We ran DFT-r2SCAN on ordered Sr0.5Ca0.5InAlTe2.5Se1.5 [P1] and found that its excess enthalpy over a mechanical mixture of P422 SrCaIn2Al2Te8 and P422 SrCaIn2Al2Se8 is 16.59 meV per atom.
When ordered Sr0.5Ca0.5InAlTe2Se2 [P2] is calculated with DFT (LDA) (remark: doubtful: it includes the strain energy of another functional's geometry), the excess enthalpy over a mechanical mixture of P422 SrCaIn2Al2Te8 and P422 SrCaIn2Al2Se8 is 19.59 meV per atom.
When ordered Sr0.5Ca0.5InAlTe0.5Se3.5 [P1] is calculated with DFT-PBEsol, the excess enthalpy over a mechanical mixture of P422 SrCaIn2Al2Te8 and P422 SrCaIn2Al2Se8 is 6.976 meV per atom.